First-principles data

compound & space group & theory & magnetic moment [μB per atom] \\
\hline
Mn2SeSO8 & Amm2 & MS2 & 0.83 \\
U$_{2}$N$_{2}$Te & I4/mmm & BLYP & 0.80 \\